First-principles data

ReLaNa2N4 [No. 82]
functional: HSE06
E_form: -0.58 eV per atom

FeSb2O6 [No. 163]
functional: PBEsol
E_form: -1.36 eV per atom

Mg2Ca3Ge4 [No. 12]
functional: MS-B86bl
remark: doubtful: it includes the strain energy of another functional's geometry
E_form: -0.48 eV per atom

HgZnCd4Te6 [No. 1]
functional: PBEsol
E_form: -0.34 eV per atom

AlSbSe4 [No. 10]
functional: optB88-vdW
remark: doubtful: it includes the strain energy of another functional's geometry
E_form: -0.43 eV per atom

AlNaSe2 [No. 140]
functional: optPBE-vdW
E_form: -1.09 eV per atom

Cu3LiNa2C6 [No. 155]
functional: PET-OMat-S (machine-learned potential)
E_form: 0.27 eV per atom

Si2SbTe2Se [Pm]
functional: optB88-vdW
E_form: 0.09 eV per atom

Pt7Nb6 [No. 166]
functional: HSE06
remark: doubtful: it includes the strain energy of another functional's geometry
E_form: -0.55 eV per atom

PtRhV2 [No. 65]
functional: TPSS
remark: doubtful: it includes the strain energy of another functional's geometry
E_form: -0.47 eV per atom

IrCuNi2Al4 [R-3m]
functional: rSCAN
remark: doubtful: it includes the strain energy of another functional's geometry
E_form: -0.67 eV per atom

Al4B3As7 [No. 160]
functional: PBEsol
E_form: -0.03 eV per atom

GaIn2As3 [No. 12]
functional: HSE06
remark: doubtful: it includes the strain energy of another functional's geometry
E_form: -0.07 eV per atom

C5H5N3O [No. 2]
functional: MS1
remark: doubtful: it includes the strain energy of another functional's geometry
E_form: -0.18 eV per atom

HfTi2SSe5 [P3m1]
functional: rev-vdW-DF2
E_form: -1.25 eV per atom

ZnLuGe [No. 194]
functional: SevenNet-l3i5 (machine-learned potential)
E_form: -0.54 eV per atom

In2Au6Pd [No. 12]
functional: SevenNet-l3i5 (machine-learned potential)
E_form: -0.19 eV per atom

Au3Ca2As4 [No. 99]
functional: MACE-MPA-0 (machine-learned potential)
E_form: -0.47 eV per atom

Cu4Ni2PtCo [No. 107]
functional: r2SCAN
E_form: 0.03 eV per atom

ZrLiRbF6 [No. 149]
functional: HSE06
E_form: -3.57 eV per atom

Ca4N2HCl [R-3m]
functional: PBEsol
E_form: -1.28 eV per atom

Hf3Pt2S7Se3 [P3m1]
functional: r2SCAN+rVV10
remark: doubtful: it includes the strain energy of another functional's geometry
E_form: -1.25 eV per atom

Ta3Ru3Cu4 [P3m1]
functional: PBEsol
E_form: 0.26 eV per atom

HfAl2BaO6 [No. 148]
functional: RPA@r2SCAN
E_form: -3.38 eV per atom

TaPd4Au3 [I4/mmm]
functional: PBEsol
E_form: -0.28 eV per atom

GaNiAuPt [No. 129]
functional: LDA
remark: doubtful: it includes the strain energy of another functional's geometry
E_form: -0.28 eV per atom

Co3Ir2Si5 [P4/mmm]
functional: mBEEF
remark: doubtful: it includes the strain energy of another functional's geometry
E_form: -0.36 eV per atom

Pd6HfGe6 [No. 191]
functional: HSE06
remark: doubtful: it includes the strain energy of another functional's geometry
E_form: -0.46 eV per atom

Ti2CdI4 [C2/m]
functional: PET-OMat-S (machine-learned potential)
remark: doubtful: it relaxed to a cell whose proportions differ from the given one's by over 8%
E_form: -0.64 eV per atom

PtPdZr2Ge2 [No. 26]
functional: PBEsol
E_form: -1.03 eV per atom

VAgS2 [No. 194]
functional: PBEsol
E_form: -0.68 eV per atom

Ga3Pt4ErSr2 [No. 115]
functional: PET-OMat-S (machine-learned potential)
E_form: -0.90 eV per atom